First-principles data

With DFT-HSE06, we obtain for a Si vacancy near the interface of SiO2 on the polar faces of 4H-SiC (3.2 Å into the 4H-SiC from interface 1, the Si face, (0001), of 4H-SiC against SiO2, at a site bonded to 4 C) (remark: one site in one model; one charge is only metastable; this method missed its lab check) a transition level above valence band of 4H-SiC (-3/-4) of 3.25 eV, a transition level below conduction band of 4H-SiC (-3/-4) of -0.12 eV, a transition level above valence band of amorphous SiO2 (-3/-4) of 5.38 eV and a transition level below conduction band of amorphous SiO2 (-3/-4) of 2.09 eV.

Calculations on the H interstitial near the Al2O3/4H-SiC(0001) interface (1.2 Å into the amorphous Al2O3 from interface 1, the Si face, (0001), of 4H-SiC against Al2O3, bonded to 1 O at charge +1, bonded to 2 Al at charge -1) with TASK (remark: one site in one model; the glass itself may hold the carrier; includes a wider rearrangement of the stack; its depth differs with its charge; the same calculation in HSE06 missed its lab check) yield a transition level above valence band of 4H-SiC (+1/-1) of 2.09 eV.